Relaxed structures from a DFT study of the aqueous equilibrium [Pd(C3H4N2)(H2O)3]²⁺ + C3H4N2 ⇌ [Pd(C3H4N2)2(H2O)2]²⁺ + H2O; ligand, in any protonation state: pyrazole

They can include metastable forms and fragments. Learned potentials proposed many of the starting structures.

A dissolved species (6 C, 12 H, 4 N, 2 O and 1 Pd atoms, charge +2, singlet), relaxed in B3LYP-D4 in a continuum of water:
25
pbc="F F F"
Pd -0.601 -0.097 -1.149
C 0.264 -3.188 1.429
C 0.101 -2.214 2.409
C -0.209 -1.037 1.712
N -0.23 -1.291 0.395
N 0.059 -2.596 0.238
H 0.507 -4.247 1.489
H 0.191 -2.338 3.485
H -0.416 -0.037 2.086
C 1.84 2.527 0.889
C 0.676 3.287 0.957
C -0.293 2.541 0.269
N 0.259 1.408 -0.186
N 1.548 1.409 0.198
H 2.844 2.699 1.271
H 0.546 4.251 1.441
H -1.344 2.754 0.082
O -1.46 -1.711 -2.138
O -1.054 1.185 -2.721
H -2.368 -1.897 -1.837
H -1.225 0.727 -3.564
H -1.518 -1.599 -3.104
H -0.363 1.843 -2.913
H 2.166 0.636 -0.048
H 0.08 -3.014 -0.691

A dissolved species (6 C, 12 H, 4 N, 2 O and 1 Pd atoms, charge +2, singlet), relaxed in B3LYP-D4 in a continuum of water:
25
pbc="F F F"
Pd 1.253 0.254 0.197
C -1.157 -1.397 -2.71
C -0.575 -2.584 -2.279
C 0.327 -2.209 -1.271
N 0.289 -0.878 -1.114
N -0.615 -0.399 -1.987
H -1.905 -1.188 -3.473
H -0.775 -3.588 -2.643
H 0.99 -2.816 -0.657
C -1.915 1.948 2.209
C -2.551 0.747 1.913
C -1.608 -0.006 1.199
N -0.474 0.702 1.075
N -0.675 1.882 1.689
H -2.246 2.834 2.746
H -3.562 0.452 2.181
H -1.686 -1.005 0.778
O 3.06 -0.293 -0.671
O 2.22 1.493 1.561
H 3.046 -0.311 -1.644
H 2.426 1.047 2.403
H 0.074 2.573 1.737
H 3.8 0.291 -0.427
H 3.065 1.849 1.234
H -0.804 0.601 -2.045

A dissolved species (6 C, 12 H, 4 N, 2 O and 1 Pd atoms, charge +2, singlet), relaxed in B3LYP-D4 in a continuum of water:
25
pbc="F F F"
Pd 1.197 0.321 0.213
C -0.146 -2.56 -2.405
C -1.1 -1.599 -2.723
C -0.802 -0.498 -1.906
N 0.266 -0.783 -1.147
N 0.653 -2.034 -1.457
H 0.023 -3.569 -2.777
H -1.903 -1.682 -3.451
H -1.292 0.469 -1.824
C -2.119 1.945 2.035
C -2.566 0.628 2.038
C -1.542 -0.111 1.426
N -0.543 0.713 1.081
N -0.904 1.955 1.454
H -2.568 2.867 2.399
H -3.507 0.252 2.43
H -1.473 -1.177 1.22
O 3.01 -0.186 -0.669
O 2.119 1.554 1.611
H 3.095 0.125 -1.589
H 2.085 1.197 2.517
H -0.286 2.749 1.289
H 3.788 0.161 -0.198
H 3.06 1.725 1.428
H 1.455 -2.462 -0.995

A dissolved species with 12 outer waters (6 C, 36 H, 4 N, 14 O and 1 Pd atoms, charge +2, singlet), relaxed in B3LYP-D4 in a continuum of water:
61
pbc="F F F"
Pd 0.142 -1.56 -0.14
C -2.795 -3.505 -2.243
C -2.058 -4.649 -1.947
C -0.935 -4.189 -1.239
N -1 -2.856 -1.129
N -2.131 -2.452 -1.729
H -3.73 -3.364 -2.781
H -2.299 -5.676 -2.209
H -0.101 -4.739 -0.809
C -2.715 -0.714 2.709
C -2.576 -2.061 3.033
C -1.609 -2.554 2.143
N -1.195 -1.564 1.342
N -1.875 -0.457 1.689
H -3.342 0.071 3.125
H -3.102 -2.611 3.808
H -1.196 -3.555 2.036
O 1.478 -1.527 -1.719
O 1.234 -0.121 0.843
H 1.023 -0.997 -2.438
H 1.242 -0.2 1.853
H -1.683 0.433 1.205
H 2.285 -1.004 -1.457
H 2.165 -0.065 0.484
H -2.335 -1.434 -1.784
O -4.18 1.754 -3.052
H -3.894 2.628 -3.36
H -4.928 1.937 -2.462
O 5.955 -0.82 -0.024
H 6.07 -1.042 0.913
H 6.215 -1.626 -0.499
O -0.522 1.823 4.055
H -0.379 2.528 3.377
H -0.29 2.237 4.9
O 2.556 3.002 1.568
H 2.745 2.896 0.604
H 2.639 2.108 1.934
O 0.6 2.548 -2.249
H 0.52 1.728 -2.782
H 0.056 2.358 -1.453
O -0.043 3.609 2.021
H 0.929 3.489 1.849
H -0.193 4.564 2.097
O 3.404 -0.024 -0.625
H 4.326 -0.305 -0.406
H 3.43 0.93 -0.881
O -2.17 0.315 -1.871
H -2.892 0.863 -2.263
H -1.784 0.843 -1.142
O -0.73 1.744 0.142
H -0.674 2.523 0.743
H 0.083 1.235 0.351
O 3.037 2.623 -1.12
H 2.164 2.638 -1.603
H 3.626 3.225 -1.599
O 0.082 0.006 -3.376
H -0.806 0.067 -2.936
H -0.086 -0.227 -4.301
O 1.106 -0.256 3.432
H 0.506 0.491 3.695
H 0.629 -1.065 3.675
